DFT results

Task: estimate the TASK result for V_Si near the interface of SiO2 on polar 4H-SiC surfaces (interface model 4) (1.3 Å into the 4H-SiC from interface 2, the C face, (000-1), of 4H-SiC against SiO2, at a site bonded to 4 C) (remark: one site in one model; a metastable level in HSE06; the defect moves or rebonds away from this site; includes a wider rearrangement of the stack; its rebonding leaves an atom further out short of a bond; the same calculation in HSE06 missed its lab check).
Answer: transition level above valence band of 4H-SiC (0/-1) 2.30 eV